First-principles data

| compound | symmetry | theory | result |
|---|---|---|---|
| CaNi3(CO3)4 | R32 | r²SCAN+U | Bader partial charge averaged over Ca sites 1.66 e; Bader partial charge averaged over Ni sites 1.44 e; Bader partial charge averaged over C sites 2.39 e; Bader partial charge averaged over O sites -1.29 e |
| intermetallic Nb$_2$NiIr | P4/mmm, tetragonal | r²SCAN | Bader partial charge averaged over Nb sites 1.00 e; Bader partial charge averaged over Ni sites -0.51 e; Bader partial charge averaged over Ir sites -1.49 e |
| Heusler GaNi$_2$Sc | - | r²SCAN | Bader partial charge averaged over Sc sites 1.51 e; Bader partial charge averaged over Ni sites -0.70 e; Bader partial charge averaged over Ga sites -0.11 e |
| ZrCuSi$_2$ (zirconium copper silicide) | P4/nmm, tetragonal | r²SCAN | Bader partial charge averaged over Zr sites 1.49 e; Bader partial charge averaged over Cu sites -0.28 e; Bader partial charge averaged over Si sites -0.61 e |
| ScNi4P2 | P42/mnm | r²SCAN | Bader partial charge averaged over Sc sites 1.65 e; Bader partial charge averaged over Ni sites -0.02 e; Bader partial charge averaged over P sites -0.78 e |
| Cs$_4$PaO$_4$ (cesium protactinium oxide) | C2/m, monoclinic | r²SCAN+rVV10 | Bader partial charge averaged over Cs sites 0.65 e; Bader partial charge averaged over Pa sites 2.84 e; Bader partial charge averaged over O sites -1.32 e |
| intermetallic Ca$_2$Cu$_5$Al$_5$ | Pmmm, orthorhombic | r²SCAN | Bader partial charge averaged over Ca sites 1.36 e; Bader partial charge averaged over Cu sites -1.24 e; Bader partial charge averaged over Al sites 0.70 e |
| HfCuAs$_2$ (hafnium copper arsenide) | P4/nmm, tetragonal | r²SCAN | Bader partial charge averaged over Hf sites 1.73 e; Bader partial charge averaged over Cu sites 0.12 e; Bader partial charge averaged over As sites -0.93 e |
| intermetallic Ta$_5$Nb$_6$Mo | Cmmm, orthorhombic | r²SCAN | Bader partial charge averaged over Ta sites -0.08 e; Bader partial charge averaged over Nb sites 0.18 e; Bader partial charge averaged over Mo sites -0.65 e |
| Cr$_2$ZrSe$_4$ (chromium zirconium selenide) | C2/m, monoclinic | r²SCAN | Bader partial charge averaged over Cr sites 1.17 e; Bader partial charge averaged over Zr sites 1.80 e; Bader partial charge averaged over Se sites -1.03 e |
| AgC$_5$O$_3$NH$_4$S | C2, monoclinic | r²SCAN+rVV10 | Bader partial charge averaged over Ag sites 0.72 e; Bader partial charge averaged over C sites 0.17 e; Bader partial charge averaged over O sites -1.39 e; Bader partial charge averaged over N sites -1.30 e; Bader partial charge averaged over H sites 0.12 e; Bader partial charge averaged over S sites 3.43 e |
| MgNiW$_2$O$_8$ (magnesium nickel tungsten oxide) | P1, triclinic | r²SCAN+U | Bader partial charge averaged over Mg sites 1.77 e; Bader partial charge averaged over Ni sites 1.43 e; Bader partial charge averaged over W sites 3.15 e; Bader partial charge averaged over O sites -1.19 e |